crystal & symmetry & method & remark & result \\
\hline
YAu2ZnGa2 & P-3m1 & r2SCAN & - & field gradient Vzz (Au) 12.6 ×10²¹ V/m²; field gradient's asymmetry (Au) 0.00; quadrupole coupling size (Au) 166 MHz; highest NQR line (Au) 83.2 MHz \\
CoNi$_6$Pd & P4/mmm & r²SCAN with spin–orbit coupling & - & magnetic anisotropy constant -0.74 MJ/m³; magnetic anisotropy energy -0.059 meV per magnetic atom \\
GeSb$_2$Te$_4$(0001)/ScAl$_3$N$_4$(010) [wurtzite (11-20)] & - & r²SCAN+rVV10 with HSE06 band edges & this method missed its lab check & conduction offset (film less substrate) -3.48 eV \\
Sr$_2$Ir(OH)$_8$ & P2$_1$/c & r2SCAN & - & sizes of spin moments (with spin-orbit coupling, Ir) 0.36 μB; net spin moment (with spin-orbit coupling) 0.44 μB per formula unit \\
Ni$_3$Se$_2$(10$\bar{1}$1)/NbP(001) interface & - & r²SCAN+rVV10 & the work of separation and contact potential missed their lab checks & work of separation 1.43 J/m²; contact potential 0.06 eV \\
amorphous Se$_{61}$Te$_{28}$As$_{11}$ & - & r2SCAN & - & static dielectric constant 14.913 \\
BaCeAuTeSe$_2$ & Cmcm & r²SCAN+rVV10 & - & field gradient Vzz (Au) 5.67 ×10²¹ V/m²; field gradient's asymmetry (Au) 0.89 \\
amorphous As7Se65Te28 & - & r²SCAN+rVV10 & - & formation energy 0.067 eV/atom \\